[transition-state theory on ωB97M-V//r²SCAN+rVV10] amorphous Si3N4 with 4.3 NH2 and 4.3 NH per nm², tetraisopropoxohafnium adsorbed on a full inhibitor layer of acetic acid (bound by AcOH + NH2* → C2H3O2* + NH3; 4.3 per nm²), less one molecule per cell,, 1.16 nm² cell, gas at 10 Pa (remark: not checked against measurements; crowded by its periodic images; one patch of a glass that a learned potential made; the slab has a lower form; with estimated vibrations): log10 of the fractional coverage of physisorbed or chemisorbed intact molecules in equilibrium with the gas at 250 °C, not counting reactions = -4.9